Simulation summary

TiVC2 (P4/mmm) by DFT-LDA → DOS near E<sub>F</sub> (about ±0.2 eV) 0.415 states/eV per atom, mean carrier speed at the Fermi energy 4.319 10⁵ m/s